Calculated properties

Calculations on interstitial Ru in 4H-SiC [P63mc] (4H polytype, charge -1, spin 1/2, about C1 symmetry, nucleus: C with 3 Si at 1.76 to 1.95 Å and 1 Ru at 2.00 Å, 2.0 Å from the atom with the most spin) with HSE06 yield a ¹³C isotropic hyperfine parameter a_iso of 33.3 MHz, a dipolar ¹³C hyperfine coupling constant T (A∥ = a_iso + 2T) of 27.6 MHz, a site spin magnetisation (Voronoi-cell integration) of 0.296 electrons, a Ns↑ − Ns↓ in the atom's PAW sphere of 0.010 electrons and a p contribution to the site's PAW-sphere spin magnetisation of 0.151 electrons.
Calculations on Mg on C's site next to Sn on C's site in C [Fd-3m] (charge +2, spin 1, about C3v symmetry, nucleus: C with 4 C at 1.52 to 1.55 Å, 2.37 Å from the atom with the most spin, mean of 6 alike) with DD-PBE0 on HSE06 geometries (remark: probably depends on the cell's size) yield a ¹³C isotropic hyperfine parameter a_iso of 4.16 MHz, a dipolar ¹³C hyperfine coupling constant T (A∥ = a_iso + 2T) of 1.67 MHz and a site spin magnetisation (Voronoi-cell integration) of 0.022 electrons.